Computed values

Q: What does r²SCAN give for an In atom (neighbours O at 2.05, 2.12, 2.12, 2.15, 2.19 and 2.61 Å; nearest metal Zn at 3.12 Å; 4.78 Å from the defect) at an O vacancy (charge +1; the missing O was bonded to 2 In and 1 Zn; nearest metals In at 2.0 Å, Zn at 2.1 Å, In at 2.2 Å, Ga at 3.5 Å and In at 3.5 Å) in amorphous In-Ga-Zn oxide (In:Ga:Zn = 4:2:3) (remark: not checked against measurements; a learned potential made the glass; it may ionize in a larger cell; this method's Ga and In couplings were 30 to 70% too small in two measured radicals; the isotropic part lacks core polarization; this form is never the stable one in HSE06)?
A: The A_iso(¹¹⁵In) is 86.7 MHz, the principal value of A(¹¹⁵In) with the smallest magnitude is 85.2 MHz, the intermediate-magnitude principal value of the ¹¹⁵In hyperfine tensor is 85.4 MHz and the ¹¹⁵In HFCC (largest-magnitude principal component) is 89.4 MHz.

Q: What does CCSD(T)//ωB97X-D3(BJ) give for the gas-phase dissociative ionization e⁻ + RuH2F → RuH2⁺ (rearranged) + F + 2 e⁻ (remark: not checked against measurements; a species has a lower, rearranged form)?
A: The thermochemical threshold at 0 K is 11.58 eV.